First-principles data

Compound	Case	Method	Bond length from Cd to the ligand's OH [Å]	d_min(Cd–OH) [Å]	Maximum Cd–OH bond distance [Å]	Minimum Cd–O(H2O) bond distance [Å]	Longest Cd–water bond distance [Å]
aqueous [Cd(H2O2)(OH)2(H2O)2] complex	distorted square pyramidal, singlet, ligand bound by 1 OH, protonated at O and coordinated O; ligand, in any protonation state: peroxide	B3LYP-D4/C-PCM with no outer waters	2.686	2.101	2.137	2.409	2.437